Simulation summary

Within r²SCAN+rVV10, the etch step (*Ge)2GeF2 + H2O(g) → (*Ge)GeF2(OH) + *GeH (H2O breaking the Ge-Ge back bond; once the site has reacted with 1 F2) on F/Ge(100)-(2×1) with F-Ge-Ge-F dimers (1.28 nm² surface cell) is found to have a length of the new Ge-O bond in the product of 1.77 Å and a length of the new Ge-H bond in the product of 1.53 Å.